formula  symmetry  system  method  result
hexagonal AlZnMg<sub>2</sub>  #194  -  PET-OMat-S (machine-learned potential)  mean atomic volume 19.3 Å^3/atom
PdPt5Ag2  Immm  +1.6% uniaxial strain along [001]  DFT (r2SCAN)  first-shell Ag bond distance (max.) 2.836 Å; mean ε<sub>trans</sub> -0.570 %